Calculated properties

Q: What does DFT-r2SCAN give for ordered In0.5Ga0.25Al0.25P (P-4m2)?
A: The D_calc is 4.083 g/cm3, the mean NN distance is 2.424 angstrom, the lattice parameter along the a axis is 4.008 angstrom, the c lattice constant is 11.40 angstrom and the average P-site bond length (4 nearest neighbors) is 2.461 angstrom.

Q: What does DFT-PBEsol give for ordered In0.5Al0.5As0.5Sb0.5 (Pmm2)?
A: The D_calc is 4.930 g/cm3 and the mean NN distance is 2.584 angstrom.

Task: estimate the DFT-r2SCAN result for cubic spinel Fe2CoO4.
Answer: D_calc 5.308 g/cm3, mean NN distance 1.957 angstrom, lattice parameter along the a axis 8.374 angstrom and average Fe-site bond length (6 nearest neighbors) 2.030 angstrom
Measurements on it find a density of 5.29 g/cm³ (spinel, X-ray density) and a = 8.378 Å (X-ray diffraction).

Task: estimate the DFT-PBE result for Fe3Al (Fm-3m).
Answer: D_calc 6.826 g/cm3, mean NN distance 2.486 angstrom, lattice parameter along the a axis 5.742 angstrom and average Fe-site bond length (8 nearest neighbors) 2.486 angstrom
In the lab, it shows a density of 6720 kg/m³ (DO3, nominal Fe3Al, alloy listed with about 2.5 wt% Cr and 1 wt% Nb) and a = 5.812 Å (cubic).